r²SCAN gives WTiSn2Se8 [C2/m] (ε_biax = +0.5% in the (001) plane) a longest Sn–neighbour distance in the first coordination sphere of 2.757 Å and an out-of-plane strain ε_⊥ for the (001) orientation of -0.255 %. rev-vdW-DF2 predicts that Hf2STe3 [C2/m] (ε_biax = +1% in the (100) plane) has a near-Fermi-level density of states (DOS, window half-width ≈ 0.4 eV) of 0.239 states/eV per atom, an energy difference ΔE with respect to the unstrained lattice of 1.469 meV per atom and a mean in-plane stress (negative in compression) of 0.853 GPa. r²SCAN gives SrLi2Pt [Cmcm] a near-Fermi-level density of states (DOS, window half-width ≈ 0.2 eV) of 0.281 states/eV per atom. PET-OMat-S (machine-learned potential) predicts that Hg2MgSTe2 [I-4m2] has a volume per atom of 32.6 Å³/atom.